Computed values

At the B2GP-PLYP-D3(BJ)//ωB97X-D3(BJ) level, the loss of Br⁻ from CHBr3 on gas-phase electron attachment to leave neutral CHBr2 (remark: not checked against measurements) shows a thermochemical threshold energy at 0 K of -0.73 eV.

According to CCSD(T)//ωB97X-D3(BJ), the gas-phase DEA reaction CHF2O + e⁻ → CHF2⁻ + O (parent molecule: difluoromethoxy radical) (remark: not checked against measurements) has a thermochemical threshold energy at 0 K of 3.48 eV.